Simulation summary

At the M06-SX level, BaSr₂W₂O₉ (R3m, #160) (remark: doubtful: it includes the strain energy of another functional's geometry) shows an enthalpy of mixing ΔH_mix from the R3̄m end members Ba₃W₂O₉ and Sr₃W₂O₉ of 3.562 meV per atom.